- hydroxylated monoclinic HfO2(-111) surface (2.3 terminal OH/nm², 2.3 bridging OH/nm²), surface O atom (bonded to O and 3 Hf; 1.4 Å below the adsorbate-free surface's top heavy atom) beside reacted F2 (split into 2 × F (on Hf)), 0.76 nm⁻² coverage: r2SCAN on r2SCAN+rVV10 geometries (remark: other products may be lower; less sure, as electrons probably drifted into a level that the hole pulls down) Bader charge of O with the core hole (hole charge included) -0.40 e